Computed values

hydroxylated α-cristobalite SiO2(101) (single silanols, 4.9 OH/nm²), band of the bend of OH bonded to Zr (mixed with the motion of the slab's own bonds; torsion of OH bonded to Si; one mode per cell) at the reacting site before the step Zr-O-H* + HfCl4 → Zr-O-HfCl3* + HCl (earlier: ZrCl4 binds at O-H and loses Cl as HCl, then H2O replaces the grafted group's Cl with OH, releasing HCl (three times)), cell area 1.6 nm² by r²SCAN+rVV10 (remark: not checked against measurements; less sure, as it couples to atoms that were held) -> out-of-plane IR intensity per cell 0.6 km/mol